Crystal  Space group  Method  Result
GeLaPdSn  Cmcm  DFT-r2SCAN  occupation n_5d per La atom 2.1; DOS-weighted average of E − EF over occupied La 5d states -2.34 eV; occupation n_4f per La atom 0.2; DOS-weighted average of E − EF over occupied La 4f states -1.62 eV; occupation n_4d per Pd atom 9.2; DOS-weighted average of E − EF over occupied Pd 4d states -3.78 eV
CoPV  P2₁/m  DFT-r2SCAN  occupation n_3d per V atom 4.1; DOS-weighted average of E − EF over occupied V 3d states -2.31 eV; occupation n_3d per Co atom 7.9; DOS-weighted average of E − EF over occupied Co 3d states -2.46 eV; occupation n_3p per P atom 3.8; DOS-weighted average of E − EF over occupied P 3p states -5.60 eV
La₂Mg₄NiPt  Amm2  DFT-r2SCAN  occupation n_5d per Pt atom 9.2; DOS-weighted average of E − EF over occupied Pt 5d states -3.52 eV
AgBa₆PdRh₂  R3  DFT-r2SCAN  occupation n_4d per Ag atom 9.9; DOS-weighted average of E − EF over occupied Ag 4d states -5.02 eV
Rh₂Ru  I4/mmm  DFT-r2SCAN  occupation n_4d per Ru atom 7.1; DOS-weighted average of E − EF over occupied Ru 4d states -3.28 eV; occupation n_4d per Rh atom 8.1; DOS-weighted average of E − EF over occupied Rh 4d states -3.15 eV
Ca₄InSi  C2/c  DFT-r2SCAN  occupation n_5s per In atom 1.6; DOS-weighted average of E − EF over occupied In 5s states -5.07 eV; occupation n_5p per In atom 3.8; DOS-weighted average of E − EF over occupied In 5p states -0.86 eV; occupation n_3p per Si atom 4.0; DOS-weighted average of E − EF over occupied Si 3p states -1.67 eV
GeS₃SeZr  Cmc2₁  r2SCAN+rVV10  occupation n_4d per Zr atom 2.8; occupation n_4s per Ge atom 1.5; normalized first moment of the occupied Ge 4s projected density of states about the VBM -8.17 eV; occupation n_4p per Ge atom 2.2; occupation n_4p per Se atom 4.5; normalized first moment of the occupied Se 4p projected density of states about the VBM -2.70 eV
B2 BeRh  -  DFT-r2SCAN  occupation n_4d per Rh atom 8.2; DOS-weighted average of E − EF over occupied Rh 4d states -2.50 eV
CoU₂F₁₀·8H₂O  P2₁/c  r2SCAN+U+rVV10  occupation n_3d per Co atom 7.2; normalized first moment of the occupied Co 3d projected density of states about the VBM -3.10 eV; occupation n_6d per U atom 1.1; normalized first moment of the occupied U 6d projected density of states about the VBM -6.21 eV; occupation n_5f per U atom 2.6; normalized first moment of the occupied U 5f projected density of states about the VBM -1.06 eV
LiSrP3O9  P-1  DFT-r2SCAN  occupation n_3p per P atom 1.1; normalized first moment of the occupied P 3p projected density of states about the VBM -5.38 eV; occupation n_2p per O atom 5.0; normalized first moment of the occupied O 2p projected density of states about the VBM -2.60 eV
CoInGa2  Cmcm  DFT-r2SCAN  occupation n_4s per Ga atom 1.1; DOS-weighted average of E − EF over occupied Ga 4s states -6.29 eV; occupation n_4p per Ga atom 2.1; DOS-weighted average of E − EF over occupied Ga 4p states -3.98 eV
Ge₃SiTe₄  Pmn2₁  r2SCAN+rVV10  occupation n_4s per Ge atom 1.9; normalized first moment of the occupied Ge 4s projected density of states about the VBM -7.73 eV; occupation n_4p per Ge atom 2.2; occupation n_3p per Si atom 2.3; occupation n_5s per Te atom 1.8; normalized first moment of the occupied Te 5s projected density of states about the VBM -11.77 eV
YBiCr2O6  R3  r2SCAN+U  occupation n_4d per Y atom 1.1; normalized first moment of the occupied Y 4d projected density of states about the VBM -3.83 eV; occupation n_6s per Bi atom 1.8; normalized first moment of the occupied Bi 6s projected density of states about the VBM -8.63 eV; occupation n_6p per Bi atom 1.3; normalized first moment of the occupied Bi 6p projected density of states about the VBM -4.45 eV
Al₂Pd₉Sb  P4/mmm  DFT-r2SCAN  occupation n_5p per Sb atom 3.0; DOS-weighted average of E − EF over occupied Sb 5p states -4.87 eV
AgO₆TeV  P-31c  DFT-r2SCAN  occupation n_5p per Te atom 1.2; normalized first moment of the occupied Te 5p projected density of states about the VBM -6.75 eV; occupation n_2p per O atom 4.9; normalized first moment of the occupied O 2p projected density of states about the VBM -3.94 eV
CuRu₂Zn  P4mm  DFT-r2SCAN  occupation n_4d per Ru atom 7.3; DOS-weighted average of E − EF over occupied Ru 4d states -2.90 eV; occupation n_3d per Cu atom 9.8; DOS-weighted average of E − EF over occupied Cu 3d states -2.92 eV; occupation n_3d per Zn atom 10; DOS-weighted average of E − EF over occupied Zn 3d states -7.37 eV